copper in Fm-3m, complex of an interstitial C atom and a substitutional Cl_Cu defect, cell with 108 lattice sites, defect–defect distance 3.93 Å, 1 bridging host atom, C 6-fold coordinated to Cu
functional: PBEsol on rescaled r²SCAN geometries
remark: not checked against measurements; may not be converged with the k-mesh
pair binding energy (positive when binding is favorable): 0.001 eV

one tungsten atom on free-standing monolayer 1H-MoS2 with a vacancy of one molybdenum and all its six sulfur neighbours
functional: HSE06+rVV10 on r²SCAN+rVV10 geometries
remark: the same calculation in r2SCAN+rVV10 missed its lab check; includes a lasting relaxation of the sheet; the empty opening is metastable; a lower state that displaces an atom of the sheet isn't counted
depth of the deepest binding site below the free-atom energy (positive if bound): 8.33 eV
energy of the most strongly bound site measured from the adatom state on the pristine sheet: -6.49 eV

one Li atom on free-standing monolayer GaS with one S vacancy in the upper face
functional: rev-vdW-DF2 on r²SCAN+rVV10 geometries
remark: the same calculation in r2SCAN+rVV10 missed its lab check; a site away from the opening is lower
depth of the deepest binding site below the free-atom energy (positive if bound): 2.17 eV
energy of the most strongly bound site measured from the adatom state on the pristine sheet: -0.96 eV

single Ga atom on freestanding pristine monolayer 1T-TiS2
functional: RPBE on r²SCAN+rVV10 geometries
remark: the same calculation in r2SCAN+rVV10 missed its lab check
depth of the deepest binding site below the free-atom energy (positive if bound): 2.47 eV
saddle-point energy for permeation relative to the free atom: 0.75 eV

single Nb atom on freestanding 1H-MoS2 monolayer with two adjacent S column vacancies (four S atoms missing)
functional: rev-vdW-DF2 on r²SCAN+rVV10 geometries
remark: the same calculation in r2SCAN+rVV10 missed its lab check; a lower state that displaces an atom of the sheet isn't counted
depth of the deepest binding site below the free-atom energy (positive if bound): 6.75 eV
energy of the most strongly bound site measured from the adatom state on the pristine sheet: -3.78 eV

one sodium atom on free-standing monolayer 1H-WS2 with a vacancy of one tungsten and all its six sulfur neighbours
functional: HSE06+rVV10 on r²SCAN+rVV10 geometries
remark: the same calculation in r2SCAN+rVV10 missed its lab check; the empty opening is metastable
depth of the deepest binding site below the free-atom energy (positive if bound): 3.21 eV
energy of the most strongly bound site measured from the adatom state on the pristine sheet: -2.25 eV

single Y atom on S-deficient freestanding monolayer GaS, one S atom removed from the top surface
functional: r²SCAN+rVV10
remark: this method missed its lab check; may not be converged; a lower state that displaces an atom of the sheet isn't counted
depth of the deepest binding site below the free-atom energy (positive if bound): 4.20 eV
energy at the most stable site relative to bulk Y: 0.14 eV
energy of the most strongly bound site measured from the adatom state on the pristine sheet: -2.49 eV

one Ag atom on free-standing monolayer 1H-MoSe2 with O in place of one Se of the upper face
functional: RPBE on r²SCAN+rVV10 geometries
remark: the same calculation in r2SCAN+rVV10 missed its lab check
depth of the deepest binding site below the free-atom energy (positive if bound): 0.10 eV
saddle-point energy for permeation relative to the free atom: 4.34 eV
energy of the most strongly bound site measured from the adatom state on the pristine sheet: 0.06 eV
ΔE_TS for passing through the sheet (ref. adatom on pristine sheet): 4.50 eV

aluminum in Fm-3m, Ti_Al-N_i pair, supercell size: 108 sites
functional: r2SCAN meta-GGA
remark: not checked against measurements; the interaction reaches far, so further shells and periodic images may matter
binding energy of the lowest-energy configuration found (positive = attractive): 0.133 eV

Ir in Fm-3m, Al-N pair (Al on Ir's site and interstitial N), 108-site supercell, 1.79 Å apart, sharing no host neighbours, N beside 3 Ir
functional: RPBE on rescaled r²SCAN geometries
remark: not checked against measurements; the interaction reaches far, so further shells and periodic images may matter
pair binding energy (positive when binding is favorable): 0.468 eV

1H-WSe2 monolayer, free-standing, with one top-side Se point vacancy and one Sb atom
functional: r²SCAN+rVV10
remark: this method missed its lab check
depth of the deepest binding site below the free-atom energy (positive if bound): 3.30 eV
saddle-point energy for permeation relative to the free atom: 3.01 eV
energy at the most stable site relative to bulk Sb: -0.51 eV
E_f of the penetration transition state (μ_Sb = bulk Sb): 5.80 eV
energy of the most strongly bound site measured from the adatom state on the pristine sheet: -3.05 eV
ΔE_TS for passing through the sheet (ref. adatom on pristine sheet): 3.26 eV

Ir adatom on suspended single-layer 1H-MoS2 with a single Nb_Mo substitution
functional: r²SCAN+rVV10
remark: this method missed its lab check
depth of the deepest binding site below the free-atom energy (positive if bound): 4.08 eV
saddle-point energy for permeation relative to the free atom: -0.93 eV
energy at the most stable site relative to bulk Ir: 3.50 eV
E_f of the penetration transition state (μ_Ir = bulk Ir): 6.65 eV
energy of the most strongly bound site measured from the adatom state on the pristine sheet: -0.88 eV
ΔE_TS for passing through the sheet (ref. adatom on pristine sheet): 2.27 eV